Cu3In2GaSe6 [C2], Ir on Cu's site | the study of a defect (r²SCAN, against HSE06's band edges) | defect formation energy (DFE) with EF at the center of the band gap, under defect-favoring growth conditions 2.22 eV
As2 S1 Te2 [No. 166], interstitial sodium atom (Naᵢ) | the study of a defect (r²SCAN+rVV10, against HSE06's band edges) | defect formation energy (DFE) with EF at the center of the band gap, under defect-favoring growth conditions 1.42 eV | ΔEf of the interstitial (EF at mid-gap, μ of the pure element) -0.82 eV
Cu2 Ge1 Hg1 S3 Se1 [No. 8], substitutional gold impurity at the copper site (Au_Cu) | the study of a defect (r²SCAN, against HSE06's band edges) | defect formation energy (DFE) with EF at the center of the band gap, under defect-favoring growth conditions 0.65 eV
Cd1 Ge2 P4 Zn1 [No. 82], substitutional cobalt impurity at the germanium site (Co_Ge) | the study of a defect (r²SCAN, against HSE06's band edges) | defect formation energy (DFE) with EF at the center of the band gap, under defect-favoring growth conditions 1.91 eV | E_form (lowest-energy defect site, midgap EF, growth conditions favouring the defect) 1.91 eV